Computed values

Task: estimate the GFN1-xTB (tight binding) result for wurtzite InN (P63mc) (+2.4% biaxial strain in the (0001) plane).
Answer: strain energy 8.057 meV atom⁻¹ and half-trace of the in-plane stress tensor (compression negative) 3.012 GPa

Task: estimate the PET-OMAD-S (machine-learned potential) result for GaInN₂ (P-4m2).
Answer: mean κ_lat (T = 300 K) 81.82 W/(m K), κL (⊥ c, 300 K) 90.61 W/(m K), c-axis lattice thermal conductivity at 300 K 64.24 W/(m K) and κl,avg (300 K, no isotope scattering) 86.72 W/(m K)